Calculations on thermal ALD of Ru on Ru(0001) from Ru(Me-amd)2(CO)2, then NH3, then H2 (doses: 10 Pa for 2 s then 100 Pa for 10 s then 100 Pa for 10 s, with 5 s purges, Me-amd: N,N'-dimethylacetamidinate) with a mean-field microkinetic model on optB88-vdW//rev-vdW-DF2 (worse than guessing on published processes) (remark: this model missed its lab check; the model has no sink for the precursor's carbon, so any that stays limits growth; self-limited growth, with solid C favoured) yield a net Ru growth per cycle (200 °C) of 0.48 atoms/nm² and a net Ru growth per cycle (300 °C) of 2.4 atoms/nm².